* D03 Cu3Al, Li on the Al site, substituted fraction x = 1/8: DFT-r2SCAN lattice parameter a 5.772 Å, mean dopant–neighbour distance over the 8 closest atoms 2.489 Å, per-atom volume change ΔV/V0 -0.515 %